DFT results

Pd2PtSn (space group P4/mmm), -4.5% biaxial strain in the (001) plane / MACE-MPA-0 (machine-learned potential) / lowest optical-branch frequency at the BZ center (negative for an imaginary mode) 84.99 1/cm
Ca2MgNP (space group #123) / DFT (PBEsol) / lowest optical-branch frequency at the BZ center (negative for an imaginary mode) 18.24 1/cm